First-principles data

Formula & Space group & System & Method & Result \\
\hline
rhodium iridium telluride RhIr$_2$Te$_6$ & C2/m & - & DFT (LDA) & electronic density of states near the Fermi level (within about 0.4 eV) 0.310 states/eV per atom \\
intermetallic NbRhCuIn & F$\bar{4}$3m & - & DFT-r2SCAN & length of lattice vector a 6.321 Å; mass per unit volume 9.841 g/cm3; mean nearest-neighbor separation 2.737 Å; minimum interatomic distance 2.737 Å \\
GaSb (gallium antimonide) & R$\bar{3}$m & (11$\bar{2}$0)-oriented surface, 8.7 Å thick & DFT-PBEsol & surface energy 0.6 J m⁻² \\
intermetallic TaW & Fd$\bar{3}$m & - & r2SCAN+rVV10 & electronic density of states near the Fermi level (within about 0.2 eV) 0.704 states/eV per atom; Fermi-surface average of v$_F$ 6.861 10⁵ m/s \\